crystal	space group	system	functional	remark	result	measured
CuAt	F-43m	-	hybrid DFT (HSE06)	without LO-TO splitting	maximum zone-center phonon frequency (no LO-TO splitting) 112 cm^-1	-
Rb3KO2	P-4m2	-	PBE0-1/3	-	calculated Eg (direct) 4.161 eV	-
ZrIn2Al	I4/mmm	-	DFT (PBEsol)	-	formation energy -0.33 eV per atom	-
wurtzite zinc(II) oxide	-	-	DFT (r2SCAN)	-	a 3.235 Å; c lattice constant 5.211 Å; theoretical density 5.721 g/cm^3; mean nearest-neighbour (NN) spacing 1.970 Å; average nearest-neighbor distance around O (CN = 4) 1.972 Å	a = 3.249 Å, density = 5.61 g/cm³ (theoretical density)
Rb2K2BeP2	R-3m	-	hybrid DFT (HSE06)	-	calculated band-gap energy 1.61 eV	-
AlB2-type calcium disilicide	-	under 2.5 GPa	mBEEF	-	density of states within about 0.2 eV of the Fermi energy 0.439 states/eV per atom; mean Fermi speed 7.182 10⁵ m/s	-
MoRu2IrAl2	I4mm	-	PET-OMAD-S (machine-learned potential)	-	speed of sound (shear waves, polycrystal) 3.252 km s⁻¹; Debye temperature (elastic) 452.8 K	-
Mg2PdAl	P63/mmc	-	EAM (force field)	-	V/N 20.1 Å³ per atom	-
ZnAl2SeTe3	P1	[001] axis strained uniaxially by -2.25%	DFT (PBEsol)	-	static dielectric constant ε0 10.8	-
Cu2CdGeTeSSe2	Cm	-	HISS+SOC	-	calculated band-gap energy 1.41 eV	-
CaMnSiCO6	R3	-	PBEsol+SOC	-	calculated band-gap energy 1.88 eV	-
Sn2Ge2S2TeSe	Pm	-	DFT-LDA	-	calculated band-gap energy 0.78 eV	-
Mg6Ti2NbPb3	C2/m	-	DFT (r2SCAN)	without LO-TO splitting	maximum zone-center phonon frequency (no LO-TO splitting) 294 cm^-1	-
Cs2Sr2SbAs	P4mm	-	hybrid DFT (HSE06)	-	calculated band-gap energy 1.74 eV	-
Sr2CaMg6Sb6	P-31m	-	PET-OMat-S (machine-learned potential)	-	V/N 30.2 Å³ per atom	-
Zr2GaBi3	P-4m2	-	PET-OMat-S (machine-learned potential)	-	elastic constant C44 50.54 GPa; ν_VRH 0.280; polycrystalline P-wave velocity 3.557 km s⁻¹; speed of sound (shear waves, polycrystal) 1.965 km s⁻¹; Debye temperature (elastic) 223.1 K	-
LiAu2SbS4	I-4	-	MS2	doubtful: it includes the strain energy of another functional's geometry	formation energy -0.18 eV per atom	-
SrCaAg3In	Cm	-	GAM	-	density of states within about 0.4 eV of the Fermi energy 0.557 states/eV per atom; formation energy referenced to the Cm phases of Sr2Ag3In and Ca2Ag3In 5.330 meV/atom	-
GaAl2As3	C222	-	DFT (r2SCAN)	-	theoretical density 4.221 g/cm^3; mean nearest-neighbour (NN) spacing 2.456 Å; a 5.676 Å; cell parameter along the b axis 17.03 Å; c lattice constant 5.673 Å; mean bond length between the As site and its 4 nearest neighbours 2.457 Å	-
MoPt4	I4/m	(001) biaxial strain, ε = -0.5%	DFT (PBEsol)	-	calculated band-gap energy 0.00 eV	-
Mg3Cd2Se5	I-4m2	-	DFT (PBEsol)	-	V/N 26.9 Å³ per atom	-
YIn4N5	I-4m2	-	PET-OMat-S (machine-learned potential)	-	V/N 16.6 Å³ per atom	-
CuSnBi	F-43m	-	DFT (PBEsol)	-	formation energy 0.06 eV per atom	-
MnRu2Sn	R-3m	in the unit cell of MnRu2Ga	CHGNet 0.3.0 (machine-learned potential)	-	maximum zone-centre phonon frequency ω_max of the modelled cell 248.3 cm^-1	-
ScGa2N3	Imm2	in the unit cell of ScIn2N3	hybrid DFT (HSE06)	-	calculated band-gap energy 2.39 eV	-
In3GaP3As	Cm	(001) biaxial strain, ε = -1.2%	PET-MAD-S 1.6 (machine-learned potential)	without LO-TO splitting	maximum zone-center phonon frequency (no LO-TO splitting) 354 cm^-1	-
CsCaP	P4/nmm	at 4 GPa	PBE0	-	calculated band-gap energy 3.51 eV	-
Pd2AgAs	Fm-3m	-	hybrid DFT (HSE06)	-	calculated band-gap energy 0.00 eV	-
HfTiSnO6	P312	-	MS1	-	formation energy -2.79 eV per atom	-
BeHg3Te4	I-42m	-	r2SCAN+SOC	-	V/N 31.4 Å³ per atom	-
GaAl4N5	R3m	under 2 GPa	PET-OMat-S (machine-learned potential)	-	directionally averaged lattice thermal conductivity κL at 300 K 128.6 W/m·K; basal-plane (⊥ c) lattice thermal conductivity at T = 300 K 162.6 W/m·K; isotopically pure lattice thermal conductivity κ_pure at 300 K, averaged over x, y and z 133.2 W/m·K	-
SnGeSSe	R3m	+1.5% biaxial strain in the (0001) plane	DFT (PBEsol)	-	energy difference ΔE with respect to the unstrained lattice 2.739 meV/atom; average in-plane stress (tensile positive) 1.332 GPa	-